DFT results

With DD-PBE0 on HSE06 geometries, we obtain for Ba on Hf's site next to Ti on Hf's site in monoclinic HfO2 (P21/c) (charge -1, spin 1/2, about C1 symmetry, nucleus: Ba with 8 O at 2.37 to 3.14 Å, part of the defect, 4.39 Å from the atom with the most spin) (remark: this charge is never the stable one; the isotropic part lacks core polarization) an isotropic ¹³⁷Ba hyperfine coupling a of 49.7 MHz and an anisotropic ¹³⁷Ba hyperfine parameter b (A∥ = a + 2b) of 14.9 MHz.